Mg6Ga2N (space group Fm-3m), (111) surface, 14.9 Å film | DFT-PBEsol | work function φ 3.93 eV
SrLa2Cu6, (10-10) film, about 13 Å thick ({11-20} on the underlying hexagonal axes) | vdW-DF2 | work function φ 3.75 eV
tetragonal V3W5(110) (space group P4/mmm, No. 123), 4.4 Å thin film | DFT-HSE06 | work function φ 4.76 eV
Pt6Cu5Sb, slab cut parallel to the (001) plane, around 12 Å in thickness, indices relative to the ordered structure's axes, outermost Cu exchanged for Ag | HSE12 | work function φ 4.81 eV
TiNbO4, slab cut parallel to the (110) plane, ~7 Å thick ({100} of the parent tetragonal lattice), outermost O replaced by S | DFT-PBEsol | work function φ 5.62 eV
cubic TiVMoCo(110) (space group F-43m, No. 216), 6.3 Å thin film | HISS | work function φ 4.65 eV
RuCo3 (space group P-6m2), (11-20) surface, 5.1 Å film | DFT-PBEsol | work function φ 4.63 eV
CaLaZnIn, slab cut parallel to the (110) plane, approximately 8 Å thick, with Sr on the outermost Ca sites | DFT-r2SCAN | work function φ 3.14 eV
orthorhombic Pd3Sb2(010) (space group Ibam, No. 72), 21.7 Å thin film | DFT-r2SCAN | work function φ 4.56 eV
tetragonal Hf3Te(110) (space group I-4, No. 82), 7.9 Å thin film | DFT-HSE06 | work function φ 3.84 eV
tetragonal VSn2(101) (space group I4/mcm, No. 140), 10.3 Å thin film | DFT-PBEsol | work function φ 4.36 eV
BaPt2Zn4, (100) film, about 8 Å thick (on the ordered crystal's own axes), with Mg for the outermost Zn | DFT-HSE06 | work function φ 3.44 eV
rhombohedral Zr2ZnN(11-20) (space group R-3m, No. 166), 6.5 Å thin film | DFT-PBEsol | work function φ 3.13 eV
Hf5RuRh4, slab cut parallel to the (110) plane, slab thickness of about 9 Å | DFT-PBEsol | work function φ 4.16 eV
fluorite-type AuGa2(111), 7.0 Å thin film | DFT (LDA) | work function φ 4.40 eV
tetragonal Y3Pd2Al(110) (space group P4/mmm, No. 123), 4.9 Å thin film | DFT-r2SCAN | work function φ 3.03 eV
trigonal TiTaW(11-20) (space group P3m1, No. 156), 9.0 Å thin film | DFT-HSE06 | work function φ 4.81 eV
tetragonal ordered In0.6Ga0.4Te(110) (space group I4/mmm, No. 139), 6.1 Å thin film | DFT-r2SCAN | work function φ 4.47 eV
orthorhombic Nb3Mo2Ru(010) (space group Cmmm, No. 65), 20.2 Å thin film | DFT-HSE06 | work function φ 4.33 eV
NbMoN (space group P4/nmm), (100) surface, 7.7 Å film | DFT-PBEsol | work function φ 3.91 eV
tetragonal HfNb2CN2(110) (space group I4mm, No. 107), 8.9 Å thin film | rev-vdW-DF2 | work function φ 3.37 eV
rhombohedral Sc4Pt3Ga(11-20) (space group R-3m, No. 166), 6.9 Å thin film | DFT-PBEsol | work function φ 3.74 eV
orthorhombic NbNiGe(100) (space group Pnma, No. 62), 6.2 Å thin film | optB86b-vdW | work function φ 4.84 eV
tetragonal YMnFeGe2(100) (space group I-4m2, No. 119), 3.9 Å thin film | DFT-HSE06 | work function φ 4.20 eV